DFT results

- adsorbate-free Ir(111), Cl atom (bonded to 3 Ir of the surface) of reacted WOCl4 (split into Cl3OW (on Ir) and Cl (on Ir)), coverage 0.98 per nm²: r²SCAN+rVV10 (remark: other products may be lower) smallest r(Cl–Ir) to a substrate atom 2.48 angstrom, maximum Cl–Ir bond distance to the substrate 2.51 angstrom, z − z(top heavy atom of the adsorbate-free surface) 1.9 angstrom